crystal	system	theory	remark	reaction energy without zero-point or thermal corrections [eV]	reaction Gibbs energy at 200 °C with all gaseous species at partial pressures of 1 bar [eV]	reaction Gibbs energy at 300 °C with all gaseous species at partial pressures of 1 bar [eV]	reaction Gibbs energy at 400 °C with all gaseous species at partial pressures of 1 bar [eV]
reaction MoCp(CO)2(NO)(g) + 3/4 chd(g) → Mo(s) + 3/4 C6H6(g) + CpH(g) + 3/2 CO2(g) + 1/2 HCN(g) + 1/4 N2(g)	chd: 1,3-cyclohexadiene	RPBE//rev-vdW-DF2	this method missed its lab check, putting depositions too far uphill	-1.16	-2.65	-2.93	-3.22
reaction RuCp2(g) + 1/3 (CH3)3CNH2(g) → Ru(s) + 2 CpH(g) + 1/3 CH3CCH(g) + 1/3 HCN(g)	-	r2SCAN+rVV10//rev-vdW-DF2	this method missed its lab check, putting depositions too far uphill	2.15	0.81	0.55	0.31